CoZr4(AsO4)6 in R-3, gap: HSE06, wavelength: 589, thickness: 500
functional: r2SCAN+U
computed Kane parameter Ep for the transition across the lowest direct bandgap: 0.00 eV

Ac6TaO12 in R-3
functional: DFT (r2SCAN)
average volume per atom: 17.6 Å^3/atom

ZnGa6Ge2S14 in C2
functional: DFT (r2SCAN)
average volume per atom: 21.7 Å^3/atom

Ag4Mg7Ga4SnSe16 in P1
functional: HSEsol
E_form: -0.89 eV/atom